Calculated properties

[DFT-PBEsol] rhombohedral ordered Hf0.75Zr0.25N (space group No. 160), neutral N vacancy (site 3 of 4), 32-atom cell: density of states within about 0.4 eV of the Fermi energy = 0.369 states/eV per atom
[DFT-PBEsol] orthorhombic La2PtNi4Sb3 (space group No. 21), As-for-Sb substitution (5-fold site), 1 in 9: density of states within about 0.4 eV of the Fermi energy = 0.708 states/eV per atom